Computed values

- Rb2SiBrCl5 [No. 107]: r2SCAN+rVV10 electrons per atom (filled shells, Rb 4p) 6.0, band centre from the valence band top (filled shells, Rb 4p) -8.91 eV, electrons per atom (filled shells, Si 3p) 2.1, electrons per atom (filled shells, Br 4p) 5.4, band centre from the valence band top (filled shells, Br 4p) -1.18 eV, electrons per atom (filled shells, Cl 3p) 5.5